Computed values

When a Mo atom (in C6H18MoN3; bonded to 3 N, and to 3 O of the surface) of reacted Mo(NMe2)4 (split into C6H18MoN3 (on O) and C2H6N (on Si)) on dried amorphous SiO2 surface with strained, exposed Si and a free OH density of 1.4 nm⁻² (at a coverage of 0.69/nm²) is calculated with r2SCAN ΔSCF on r2SCAN+rVV10 geometries (remark: not checked against measurements; one small patch, and a learned potential made the glass; the surface is metastable, as it has a lower form; other products may be lower; less sure for a transition metal in a compound), the core-level Mo 3d5/2 binding-energy shift (relative to Mo bonded to 4 N in gaseous Mo(NMe2)4) is 0.68 eV, the initial-state part of the Mo 3d5/2 shift (relative to Mo bonded to 4 N in gaseous Mo(NMe2)4) is 1.53 eV and the final-state (screening) part of the Mo 3d5/2 shift (relative to Mo bonded to 4 N in gaseous Mo(NMe2)4) is -0.85 eV. We ran optB88-vdW//rev-vdW-DF2 on adsorbed RuF4 on the aluminum-terminated (100) surface of RuAl already bearing 5.6 CH3 per square nanometer (1.07 nm² surface supercell) (remark: the same calculation in rev-vdW-DF2 missed its lab check on clean surfaces; the layer rearranges into a higher form than its reference, and a lower one may exist) and found that its adsorption energy (negative if bound) is -7.22 eV and its change in adsorption energy from the clean surface (positive if weaker) is 1.40 eV. When an O vacancy paired with an O vacancy in baddeleyite-type HfO2 (charge -1, spin 1/2, on the O site with 4 Hf at a mean 2.20 Å and the O site with 4 Hf at a mean 2.20 Å, about Ci symmetry, nucleus: Hf with 7 O at 2.04 to 2.24 Å, 4.05 Å from the atom with the most spin, mean of 2 alike) is calculated with PBEsol on HSE06 geometries (remark: hardly checked against measurements for such a metal; the orbital term is left out, and may be large; the isotropic part lacks core polarization), the isotropic ¹⁷⁷Hf hyperfine coupling a is 5.33 MHz and the axial ¹⁷⁷Hf hyperfine coupling b (A∥ = a + 2b) is -0.10 MHz. We ran harmonic transition-state theory on optB88-vdW//rev-vdW-DF2 on the dissociation of adsorbed CH3NH into adsorbed CH3 and NH on the Si-terminated NbSi2(10-12) surface (remark: the same calculation in rev-vdW-DF2 missed its lab check on barriers; the surface itself rearranges) and found that its log10 of the forward rate constant in s⁻¹ (200 °C) is -7.8, its log10 of the forward rate constant in s⁻¹ (300 °C) is -4.0, its log10 of the forward rate constant in s⁻¹ (400 °C) is -1.3 and its log10 of the backward rate constant in s⁻¹ (300 °C, per site at unit coverages) is -11.4. We ran ωB97X-D3(BJ) on gaseous SeH(NCO) (name: hydrido(isocyanato)selenium) and found that its Hirshfeld charge on the Se atom is 0.13 e, its Hirshfeld charge on the H atom is 0.06 e and its Hirshfeld charge on the isocyanato ligand is -0.19 e. When wurtzite GaN with Mg on 8.33% of the cation sites and Hf on 8.33% of the cation sites ((0001) film at 0% biaxial strain, one quasi-random Ga40Mg4Hf4N48 cell) is calculated with GGA-PBEsol (remark: not checked against measurements), the static permittivity perpendicular to c (at fixed strain) is 10.48 and the static permittivity along c (at fixed strain) is 12.68. When titanium-doped P6₃mc ZnO with 2.08% substitution on the zinc sublattice (8.8×10²⁰ dopant atoms/cm³) (periodic dopants in charge state q = 0, undoped lattice parameters from r2SCAN, w/o SOC) is calculated with r²SCAN (remark: not checked against measurements), the dopant scattering potential for electrons (rms matrix element times cell volume, between states 0.60 Å⁻¹ apart and 1.05 eV from the band edge) is 25 eV Å³. When SiHBr bound to the silicon-terminated (10-11) face of hexagonal-phase MoSi2 is calculated with optB88-vdW//rev-vdW-DF2 (remark: the same calculation in rev-vdW-DF2 missed its lab check), the formation energy (against SiH4(g), HBr(g) and H2(g)) is -1.73 eV. When Cu at the Zn position paired with a Zn vacancy in ZnO (in the lowest-energy configuration along its migration path) is calculated with HSE (remark: a rival form or path lies close; not checked against measurements), the relaxation volume (charge -2, Fermi level at the valence band top) is 2.1 Å³ and the relaxation volume (charge -2, Fermi level at the conduction band bottom) is -3.1 Å³. We ran r²SCAN on a Ga atom (bonded to 4 O; 3.42 Å from the defect) at interstitial H (charge -1; as a hydroxyl; nearest metals Ga at 2.5 Å, Ga at 2.7 Å, In at 2.7 Å, Ga at 3.3 Å and Zn at 3.3 Å) in a-InGaZnO4 at a low density of 5.24 g/cm³ (remark: not checked against measurements; a learned potential made the glass; metals trap two of the electrons, and in HSE06 such forms are almost never as stable as charge +1; includes a lasting rearrangement of the glass; without the cell's charged background, about 0.2 eV higher per unit of positive charge; with the core hole its sign may differ) and found that its initial-state Ga 1s binding-energy shift (relative to its element's mean in the defect-free film) is -0.01 eV and its initial-state Ga 1s binding-energy shift (relative to the same atom without the defect) is -0.01 eV. When F at the O position paired with an Y vacancy in C-type Y2O3 (charge -2, on the Y site with 6 O at 2.28 Å, atom: Y with 5 O at 2.12 to 2.36 Å and 1 F at 2.40 Å, 2.4 Å from the defect) is calculated with PBEsol ΔSCF on r2SCAN geometries (remark: such values missed their lab check, which had only other elements), the core-level Y 3d binding-energy shift (relative to the same site in the perfect crystal) is -0.43 eV and the core-level Y 3d binding-energy shift (relative to the mean over Y's sites in the perfect crystal) is -0.46 eV. When interstitial H in a non-crystalline In-Ga-Zn mixed oxide (In:Ga:Zn = 5:1:3 by moles of metal) (S1 (168-atom structural model)) is calculated with HISS + transition-state theory with r2SCAN prefactors (remark: a learned potential made the glass; the activation energy is too high, to judge by measurements), the log10 of the defect's diffusivity in cm²/s (charge +1, at 100 °C) is -19.1, the log10 of the defect's diffusivity in cm²/s (charge +1, at 200 °C) is -15.3, the log10 of the defect's diffusivity in cm²/s (charge +1, at 300 °C) is -12.8 and the log10 of the defect's diffusivity in cm²/s (charge +1, at 400 °C) is -11.2.